{"compound": "TaNbNi2Al4", "space_group": "Cm", "method": "PET-OMat-S (machine-learned potential)", "formation energy from the elements [eV per atom]": -0.25}
{"compound": "2H-aluminium phosphide", "system": "-1% biaxial strain in the (0001) plane", "method": "DFT (r2SCAN)", "strain energy per atom [meV per atom]": 2.711, "average of the two in-plane principal stresses (tension taken as positive) [GPa]": -2.130}
{"compound": "CsScCl4", "space_group": "R-3m, no. 166", "method": "optB88-vdW", "calculated band gap [eV]": 2.77}
{"compound": "LaTi2BiO6", "space_group": "R32, no. 155", "system": "+1.6% biaxial strain in the (0001) plane", "method": "DFT (r2SCAN)", "V/N [Å³/atom]": 12.4}